{"formula": "Sc₅Pd₄Au", "sg": "#123", "case": "neutral Sc vacancy defect (site 2 of 3), 40-site supercell, all Δμ = 0 relative to the elemental phases", "xc": "PET-MAD-S 1.6 (machine-learned potential)", "formation energy E_f [eV]": 2.4}
{"formula": "Mo₂SSe₃", "sg": "#156", "case": "neutral Se antisite on the S site, 24-site supercell, all Δμ = 0 relative to the elemental phases", "xc": "rev-vdW-DF2", "formation energy E_f [eV]": 0.5}